When cubic Y$_4$Ir$_7$Ge$_6$ (Im-3m) is calculated with PET-OMat-S (machine-learned potential), the VRH shear modulus G is 88.11 GPa, the isotropic Young's modulus in the Voigt–Reuss–Hill (VRH) scheme is 221.5 GPa, the single-crystal elastic constant C11 is 251.3 GPa, the single-crystal elastic constant C12 is 102.2 GPa, the single-crystal elastic constant C44 is 98.51 GPa and the VRH Poisson's ratio is 0.257. We ran HSEsol on tetragonal FePt$_2$(101) (I4/mmm) (film thickness 13.2 Å) and found that its calculated energy gap is 0.00 eV. When Fe$_\text{Co}$ in orthorhombic TiTaRuCo (Pmmm) (1 out of 8) is calculated with r²SCAN, the average DOS within approximately ±0.4 eV of the Fermi level is 0.502 states/eV per atom, the degree of spin polarisation around E$_F$ is 47.23 %, the net spin magnetisation per cell is 13.11 μ_B and the largest atomic spin magnetic moment is 1.696 μ_B. When a sheet of NpOI (P4/nmm) (3 layers) is calculated with r2SCAN+D3(BJ), the largest atomic spin magnetic moment is 3.359 μ_B. When tetragonal Li$_2$AgAsS$_4$(100) (I-42m) (film thickness 13.9 Å) is calculated with sX-LDA, the calculated energy gap is 1.90 eV. We ran PBEsol on a neutral Ru-on-Ti antisite (next to 4 Mo and 4 Ru) in Ti4MoRu3 (P4/mmm) (32-atom cell, from the pure elements) and found that its E$_f$ is 0.84 eV. We ran PET-MAD-S 1.6 (machine-learned potential) on the (010) face of monoclinic tantalum diarsenide (TaAs$_2$) (C2/m) (film thickness 8.4 Å) and found that its surface energy is 1.79 J m⁻². We ran r2SCAN+rVV10+SOC on Lu$_\text{La}$ in monoclinic La$_2$Fe$_2$Al$_2$C (C2/m) (1 out of 8) and found that its ΔE$_{sub}$ is 0.00 eV. When Ba substituting for La in LiLa2FeO6 (R-3) (1 in 8) is calculated with OFR2 (remark: not the ground state), the net spin magnetisation per cell is 13 μ_B and the largest atomic spin magnetic moment is 2.286 μ_B. When tetragonal NbCu$_2$Zn$_3$(110) (P4/mmm) (film thickness 8.0 Å) is calculated with r²SCAN, the vacuum work function is 4.38 eV. In the lab, undoped NiMoO4 (C2/m) shows an optical gap of 2.81 eV (powder, UV-Vis diffuse reflectance). We ran PBEsol on Nb$_\text{Mo}$ (site 1 of 2) in α-nickel molybdate (C2/m) (1 out of 4) and found that its calculated max. energy gap near E$_F$ is 0.406 eV and its calculated energy gap between occupied and unoccupied states is 0.000 eV. We ran r²SCAN on trigonal Pt$_2$NiCuAl$_6$(11-20) (P3m1) (film thickness 8.3 Å) and found that its vacuum work function is 4.83 eV. We ran PBEsol on Si$_\text{C}$ (next to 1 H) in monoclinic ZnC$_4$H$_2$O$_4$ (C2/c) (1 out of 16) and found that its unit-cell parameter a is 6.969 angstrom, its unit cell dimension b is 6.555 angstrom, its cell parameter along the c axis is 13.68 angstrom, its mean distance between the dopant and the closest atom is 1.482 angstrom and its ΔV$_{atom}$/V$_{atom}$ is -0.797 %. We ran r²SCAN on Os substituting for Ru in TiRuFeAl (F-43m) (1 in 8) (remark: doubtful: it includes the strain energy of another functional's geometry) and found that its ΔE$_{sub}$ is 0.20 eV. When Ag$_\text{Nb}$ in monoclinic Ba$_2$LaNbO$_6$ (C2/m) (1 out of 4) is calculated with r2SCAN+D3(BJ)-ATM, the ΔE$_{sub}$ is 11.63 eV. When tetragonal ZrAg$_5$(110) (P4/mmm) (film thickness 8.3 Å) is calculated with r2SCAN+SOC, the calculated energy gap is 0.00 eV. When tetragonal FePd$_4$(110) (I4/m) (film thickness 4.3 Å) is calculated with optPBE-vdW, the average DOS within approximately ±0.2 eV of the Fermi level is 1.229 states/eV per atom, the degree of spin polarisation around E$_F$ is -57.09 % and the largest atomic spin magnetic moment is 3.269 μ_B. When monoclinic Ac$_2$CoSnO$_6$ (C2/m) is calculated with r2SCAN+rVV10 (remark: not the ground state), the largest atomic spin magnetic moment is 2.629 μ_B. When orthorhombic Pd$_8$CuGe$_2$ (Immm) is calculated with PET-OMat-S (machine-learned potential) (remark: without LO-TO splitting), the highest Γ-point phonon frequency is 207 cm-1. We ran vdW-DF-cx on tetragonal Ba$_2$AgSbO$_6$ (I4/m) and found that its calculated energy gap is 0.84 eV. We ran HSE06 on trigonal ordered LiBa$_{0.5}$Sr$_{0.5}$Bi (P-3m1) and found that its calculated E$_g$ (direct) is 1.166 eV. We ran AM05 on a neutral Ga vacancy in ZrNi4Ga (F-43m) (24-atom cell, from the pure elements) (remark: doubtful: it includes the strain energy of another functional's geometry) and found that its E$_f$ is 2.26 eV. When a neutral P-on-Ga antisite (site 3 of 5) in Ga5AlPSb5 (P1) (24-atom cell, from the pure elements) is calculated with optPBE-vdW (remark: doubtful: it includes the strain energy of another functional's geometry), the E$_f$ is 1.80 eV. We ran PBEsol on rhombohedral Ir$_4$Co (R-3m) and found that its transverse sound velocity v$_t$ of the polycrystalline aggregate is 3.272 km s⁻¹ and its elastic Debye temperature θ$_D$ is 454.4 K. We ran r²SCAN on Nb$_\text{Al}$ in L21 TiCo$_2$Al (doped with 25% niobium) and found that its unit-cell parameter a is 5.897 angstrom, its average distance from the dopant site to its 8 nearest neighbors is 2.537 angstrom and its ΔV$_{atom}$/V$_{atom}$ is 5.112 %. We ran r²SCAN on monoclinic ordered Hf$_3$Ta$_2$Al$_{0.5}$Ga$_{0.5}$C$_2$ (Cm) and found that its formation energy per atom is -0.59 eV atom⁻¹. We ran r²SCAN on Sn substituting for As (site 5 of 7) in In7GaPAs7 (P1) (1 in 14) and found that its unit-cell parameter a is 4.281 angstrom, its unit cell dimension b is 7.363 angstrom, its cell parameter along the c axis is 14.73 angstrom, its average distance from the dopant site to its 4 nearest neighbors is 2.716 angstrom and its ΔV$_{atom}$/V$_{atom}$ is 1.457 %. When Li$_\text{Cu}$ in roquesite (copper indium sulfide) (1 out of 8) is calculated with PBEsol, the ΔE$_{sub}$ is -1.70 eV. We ran PBEsol on Li$_\text{Na}$ in monoclinic NaO$_4$I (C2/c) (1 out of 4) and found that its ΔE$_{sub}$ is 0.20 eV. When cubic Fr$_2$ScAgCl$_6$ (Fm-3m) is calculated with PET-MAD-S 1.6 (machine-learned potential), the atomic volume is 29.0 Å^3/atom. We ran HSE06 on cubic MgScIrNi(110) (F-43m) (film thickness 8.8 Å) and found that its average DOS within approximately ±0.2 eV of the Fermi level is 0.331 states/eV per atom. When orthorhombic Cs$_2$HgBr(001) (Cmcm) (film thickness 5.2 Å) is calculated with r²SCAN, the average distance from each atom to its closest neighbor is 3.387 angstrom, the distance between the top and bottom atomic planes of the slab is 3.285 angstrom and the min. internuclear distance is 2.925 angstrom.